DFT results

| Compound | Symmetry | Case | Functional | Result |
|---|---|---|---|---|
| γ-In2Se3 | P6_1, #169 | - | phonons at Γ and the response to a field (r2SCAN+rVV10) | AMSET input static dielectric constant ε0 12.7; effective energy of the polar optical phonons 23 meV |
| HgIn4P4S | R3m | - | r2SCAN+rVV10 with independent particles and HSE06's gap | variation of the optical absorption onset with polarisation 0.12 eV; ε∞ (IPA) 8.90; absorption coefficient at 589 nm 5.78 per μm |
| Ba2AuScO4 | P4/mmm | - | DFT-r2SCAN | crystal density 6.79 g cm⁻³; formation energy with respect to competing phases -41 meV/atom; atomisation energy per atom 5.61 eV/atom |
| tetragonal Mo5Si3 | I4/mcm | - | isotropic Eliashberg theory in r2SCAN | superconducting critical temperature Tc (isotropic Migdal–Eliashberg, r2SCAN, with any spin–orbit coupling correction) 1.3 K |
| In2SbP | I-42d, #122 | - | Boltzmann equation in r2SCAN | wave-like tunneling fraction of the lattice thermal conductivity at room temperature from the Boltzmann transport equation with r2SCAN 0.78 %; anisotropy factor κ_lat(max)/κ_lat(min) at room temperature from the BTE with the r2SCAN meta-GGA 1.04; r2SCAN BTE phonon thermal conductivity κph in the direction of poorest heat conduction at room temperature 13.51 W m-1 K-1; mean relative spectral width of the phonon modes at room temperature from Boltzmann transport theory at the r²SCAN level 0.61 %; orientationally averaged κ_lat at room temperature from r2SCAN 13.9 W m-1 K-1 |
| CdAl4As4S | R3m, #160 | - | DFT-r2SCAN | highest principal lattice thermal conductivity (LTC) at room temperature from an r2SCAN phonon BTE calculation 25.65 W m-1 K-1 |
| ScInTe2 | R-3m, #166 | (0001) slab | DFT-r2SCAN | surface energy 0.14 J/m^2 |
| double perovskite Ba2LuTaO6 | - | - | r2SCAN+U | mean atomic volume 14.7 Å^3/atom |
| LaCu2Sb2 | Cmcm, #63 | - | DFT-r2SCAN | computed energy gap 0.00 eV |
| Ca3Ga2Ge4O14 | C2, #5 | - | DFT-r2SCAN | crystal density 4.57 g cm⁻³; formation energy with respect to competing phases 31 meV/atom; atomisation energy per atom 5.28 eV/atom |
| LaZnPO | P4/nmm, #129 | (114) slab | DFT-r2SCAN | surface energy 0.92 J/m^2 |
| C49 HfGe2 | - | wavelength: 633, thickness: 10 | DFT-r2SCAN | minimum plasma energy over polarizations 2.45 eV; second-highest principal plasma energy divided by the highest 0.98; spectral reflectance at 633 nm 57 %; localized surface plasmon resonance quality factor −ε1/ε2 at 633 nm 0.00; CIE 1976 lightness (L*) 80; CIELAB red–green component 1 |